formula; space group; method; bulk modulus B0 [GPa]
ordered Mg0.5Zn0.25Cd0.25Se; I-4, no. 82; vdW-DF-C09; 49